Computed values

When Ag4Se3S (space group Pm) is calculated with PET-OMat-S (machine-learned potential) (remark: doubtful: the cell and its end members may not have kept one structure), the energy relative to the composition-weighted average of AgSe and AgS in their C2/m forms is 2.888 meV atom⁻¹.